Calculated properties

Formula & Symmetry & System & Functional & Electronic density of states near the Fermi level (within about 0.4 eV) [states/eV per atom] \\
\hline
tetragonal RuPtNi$_2$Al$_4$ & P4mm & neutral vacancy on the Pt sublattice, 32-atom cell & DFT-r2SCAN & 0.381 \\